At the DFT (r2SCAN) level, TiV₅Ga₂ (P4̄m2) shows an elastic shear modulus of 69 GPa and an elastic modulus of 176 GPa.